First-principles data

Crystal	System	Method	Distance from Br to Si (the 4 nearest Si) [Å]	Stretching force constant between Br and Si (the 4 nearest Si) [eV/Å²]
3C-carborundum	Br_C, charge state +3	r2SCAN	2.33	5.5